Computed values

ordered Hg$_{0.6}$Zn$_{0.4}$Te (R3m)
functional: PET-MAD-S 1.6 (machine-learned potential)
remark: without LO-TO splitting
top zone-centre optical mode: 186 cm^-1

lanthanum titanium niobium oxide LaTiNbO$_6$ (P$\bar{3}$1c)
functional: SevenNet-l3i5 (machine-learned potential)
remark: without LO-TO splitting
top zone-centre optical mode: 693 cm^-1

C6H3I3 (P212121)
functional: PET-MAD-S 1.6+D3(BJ) (machine-learned potential)
remark: without LO-TO splitting
top zone-centre optical mode: 3197 cm^-1

Ag2CaGe (Fm-3m)
functional: PBEsol
remark: without LO-TO splitting
top zone-centre optical mode: 212 cm^-1